Computed values

formula	space group	method	mean electron effective mass [m_e]
C7H4O3Pb	P2_1/c	r2SCAN+rVV10	1.80